Computed values

HfIn (110) in #123
functional: r²SCAN
work function: 4.0 eV

CuHgSe₂ (110) in #122
functional: r²SCAN
work function: 5.7 eV